Simulation summary

Calculations on substitutional Hf on the Mg site (Hf_Mg) in Mg3CdTe4 (P-43m, cubic) (ordered phase of the alloy) with DD-RSH-CAM yield a shortest Hf–Te bond length, q = -1 of 2.81 angstrom and a Hf displacement from the ideal lattice site, charge state -1 of 0.40 angstrom.